monoclinic K<sub>2</sub>Na<sub>2</sub>PdPtAs<sub>4</sub> in C2/m by r2SCAN+rVV10 (remark: doubtful: it includes the strain energy of another functional's geometry) → energy of mixing from KNaPdAs2 and KNaPtAs2 in the Cmcm structure -3.195 meV/atom